Computed values

When Y on B's site in cubic BAs (space group F-43m) (neutral, Y relaxed off the site, like an interstitial beside a vacancy) is calculated with HSE06 (remark: from a small supercell, whose images affect the defect strongly), the minimum principal value of the onsite force-constant tensor Φ_ii of the yttrium atom is 7.7 eV/Å², the middle eigenvalue of the on-site force-constant matrix of Y is 24.2 eV/Å² and the largest eigenvalue of the on-site force-constant matrix of Y is 24.2 eV/Å².

When Y incorporated on the C sublattice in 3C-SiC (relaxed off-site Y configuration, +3 charge state) is calculated with r²SCAN, the minimum principal value of the onsite force-constant tensor Φ_ii of the yttrium atom is 7.8 eV/Å², the middle eigenvalue of the on-site force-constant matrix of Y is 18.7 eV/Å² and the largest eigenvalue of the on-site force-constant matrix of Y is 30.1 eV/Å².